a free-standing (101) film of 5 cation layers cut from tetragonal (P42/nmc) ZrO2 (indexed on a 3.6 × 3.6 × 5.2 Å cell, at -1.5% biaxial strain, bare) was studied in r2SCAN+rVV10 (remark: not checked against measurements), where its interlayer separation Δz between cation planes 1 and 2 (plane 1 at the surface, two-face average) equals 2.950 Å and its interlayer separation Δz between cation planes 2 and 3 (plane 1 at the surface, two-face average) equals 2.999 Å.
Within r2SCAN+rVV10, an unsupported 6-cation-layer (001) slab cleaved from ferroelectric o-Hf₀.₅Zr₀.₅O₂ (Pca21) (polar c axis, alternating Hf/Zr layers, bare surfaces named for the polarization before relaxation) (remark: not checked against measurements; the film left that phase as it relaxed, and what it became depends on the search) is found to have a vertical distance from cation layer 1 to cation layer 2, counted from the surface with positive bound charge of 2.720 Å, a vertical distance from cation layer 2 to cation layer 3, counted from the surface with positive bound charge of 2.635 Å, a vertical distance from cation layer 3 to cation layer 4, counted from the surface with positive bound charge of 2.649 Å, a vertical distance from cation layer 4 to cation layer 5, counted from the surface with positive bound charge of 2.653 Å and a vertical distance from cation layer 5 to cation layer 6, counted from the surface with positive bound charge of 2.659 Å.
an unsupported 6-cation-layer (010) slab cleaved from ferroelectric o-HfO₂ (Pca21) (polar c axis, optimized in-plane lattice constants, as-cut surface areas used, unpassivated) was studied in r2SCAN+rVV10 (remark: not checked against measurements), where its interlayer separation Δz between cation planes 1 and 2 (plane 1 at the surface, two-face average) equals 2.247 Å, its interlayer separation Δz between cation planes 2 and 3 (plane 1 at the surface, two-face average) equals 2.691 Å and its interlayer separation Δz between cation planes 3 and 4 (plane 1 at the surface, two-face average) equals 2.312 Å.
Within r2SCAN+rVV10, an isolated AlN(0001) slab of 6 cation planes built from the P6_3mc wurtzite phase (2×2 supercell, 2 NH₂⁻ adsorbed on the positive surface and as many H⁺ on the negative surface per 33 Å² cell) (remark: not checked against measurements) is found to have a vertical distance from cation layer 1 to cation layer 2, counted from the surface with positive bound charge of 2.384 Å, a vertical distance from cation layer 2 to cation layer 3, counted from the surface with positive bound charge of 2.458 Å, a vertical distance from cation layer 3 to cation layer 4, counted from the surface with positive bound charge of 2.433 Å, a vertical distance from cation layer 4 to cation layer 5, counted from the surface with positive bound charge of 2.438 Å and a vertical distance from cation layer 5 to cation layer 6, counted from the surface with positive bound charge of 2.416 Å.
Within r2SCAN+rVV10, a free-standing (0001) film of 8 cation layers cut from layered hexagonal (P63/mmc) ZnO (clean slab, indexed to a 3.4 × 3.4 × 4.4 Å bulk cell) (remark: not checked against measurements) is found to have an interlayer separation Δz between cation planes 1 and 2 (plane 1 at the surface, two-face average) of 2.174 Å, an interlayer separation Δz between cation planes 2 and 3 (plane 1 at the surface, two-face average) of 2.236 Å, an interlayer separation Δz between cation planes 3 and 4 (plane 1 at the surface, two-face average) of 2.223 Å and an interlayer separation Δz between cation planes 4 and 5 (plane 1 at the surface, two-face average) of 2.227 Å.
anatase TiO₂ (001) (bulk I41/amd, free-standing slab, 6 cation layers) (2×2 lateral supercell (A = 57 Å²), top and bottom surfaces each carrying 6 H₂O) was studied in r2SCAN+rVV10 (remark: not checked against measurements; some molecules are loosely bound and turn easily; sensitive to the arrangement of H), where its cation layer 1–2 spacing (numbering from the higher-E_vac side) equals 2.383 Å, its cation layer 2–3 spacing (numbering from the higher-E_vac side) equals 2.377 Å, its cation layer 3–4 spacing (numbering from the higher-E_vac side) equals 2.383 Å, its cation layer 4–5 spacing (numbering from the higher-E_vac side) equals 2.375 Å and its cation layer 5–6 spacing (numbering from the higher-E_vac side) equals 2.370 Å.
Within r2SCAN+rVV10, a free-standing (100) film of 5 cation layers cut from θ (C2/m) Al2O3 (indexed on a 11.8 × 2.9 × 5.6 Å cell, bare) (remark: not checked against measurements) is found to have a cation layer 1–2 spacing (numbering from the higher-E_vac side) of 2.978 Å, a cation layer 2–3 spacing (numbering from the higher-E_vac side) of 2.846 Å, a cation layer 3–4 spacing (numbering from the higher-E_vac side) of 2.856 Å and a cation layer 4–5 spacing (numbering from the higher-E_vac side) of 2.839 Å.
Within r2SCAN+rVV10, free-standing GeO₂ in the rutile structure (P42/mnm, (100) slab, thickness = 2 cation layers) (clean surface) (remark: not checked against measurements; the film left that phase as it relaxed, and what it became depends on the search) is found to have an interlayer separation Δz between cation planes 1 and 2 (plane 1 at the surface, two-face average) of 2.099 Å.
an unsupported (010) thin film of β-phase (C2/m) Ga₂O₃ with a thickness of 7 cation layers (clean slab, indexed to a 12.2 × 3.0 × 5.8 Å bulk cell) was studied in r2SCAN+rVV10 (remark: not checked against measurements; it may have no barrier to the lower form; only metastable), where its cation layer 1–2 spacing (numbering from the higher-E_vac side) equals 1.542 Å, its cation layer 2–3 spacing (numbering from the higher-E_vac side) equals 1.481 Å, its cation layer 3–4 spacing (numbering from the higher-E_vac side) equals 1.582 Å, its cation layer 4–5 spacing (numbering from the higher-E_vac side) equals 1.444 Å, its cation layer 5–6 spacing (numbering from the higher-E_vac side) equals 1.684 Å and its cation layer 6–7 spacing (numbering from the higher-E_vac side) equals 1.135 Å.